Task: estimate the r²SCAN+rVV10 result for Na2HgAuBr6 (space group P1).
Answer: formation energy from the elements -0.9 eV atom⁻¹

Task: estimate the r²SCAN result for NbMnCo4 (space group F-43m).
Answer: formation energy from the elements -0.1 eV atom⁻¹

Q: What does r²SCAN give for Zn2PdF8 (space group C2/m)?
A: The formation energy from the elements is -2.0 eV atom⁻¹.

Q: What does r²SCAN give for NaCuPaSe3 (space group Cmcm)?
A: The formation energy from the elements is -1.3 eV atom⁻¹.